DFT (r2SCAN) gives an In atom (bonded to 5 O at 2.06 to 2.23 Å) in low-density amorphous InGaZnO₄ (5.24 g/cm³) (defect-free, quenched sample 1) (remark: such values missed their lab check, which had only other elements; a learned potential made the glass) a ¹¹⁵In nuclear quadrupole coupling constant (C_Q) of 200 MHz and a quadrupole asymmetry parameter η of 0.46.